Calculated properties

crystal & symmetry & method & calculated bandgap energy [eV] \\
\hline
UVO5 & P2221 & r2SCAN+rVV10 & 0.09 \\
elpasolite Cs$_2$KAlF$_6$ & - & hybrid DFT (HSE06) & 9.20 \\
Li$_2$BaF$_4$ & I-42d & hybrid DFT (HSE06) & 8.81 \\
BaCd(N$_3$)$_4$ & I-42m & DD-RSH-CAM with spin-orbit coupling & 7.55 \\